DFT results

Hf6Zr2C [P-3m1, trigonal], no spin; r²SCAN; theoretical density 11.31 g/cm^3; E_coh 6.59 eV atom⁻¹; D(EF) 0.588 per eV per atom
GeV2S4 [Fd-3m, cubic], (311) slab; r²SCAN; γ_surf 0.6 J/m^2